First-principles data

α-cristobalite SiO2(101) surface with 4.9 single silanol groups per nm², band of the rock of CH3 bonded to Si (the highest in wavenumber of 3 such; 3 modes per cell) at the reacting site before the step O-SiMe3* + ZrCl4 → O-ZrCl3* + SiMe3Cl (earlier: SiMe3(NMe2) binds at O-H and loses NMe2 as HNMe2), supercell cross-section 1.6 nm² by rev-vdW-DF2 (remark: not checked against measurements) => infrared band strength per cell for out-of-plane polarisation 24 km/mol
H-saturated Si(100)-2×1 (two H per dimer, one on each Si), band of the symmetric Si-O stretch of O bonded to C and Si (the higher in wavenumber of 2 such; one mode per cell) at the reacting site after the step Si-H* + SiPh(OMe)3 → Si-SiPh(OMe)2* + MeOH, supercell cross-section 1.2 nm² by rev-vdW-DF2 (remark: not checked against measurements; the product may have lower forms) => infrared band strength per cell for out-of-plane polarisation 4.6 km/mol